First-principles data

Within HSE06, CaMn₂AsP (P2₁/m, No. 11) is found to have a calculated VBM–CBM gap of 0.78 eV.
MgNH (magnesium imide) (P4/nmm, No. 129) was studied in r2SCAN+rVV10, where its calculated VBM–CBM gap equals 2.45 eV.
K₂Li₂Th₃P₄ (P3̄m1, No. 164) was studied in r2SCAN+rVV10, where its E_form equals -1.15 eV per atom.
Within r2SCAN, Hg₂Pb (P6₂22, No. 180) is found to have a crystal density of 12.49 g/cc, an atomisation energy per atom of 1.21 eV per atom and a total density of states (TDOS) at E_F of 0.41 per eV per atom.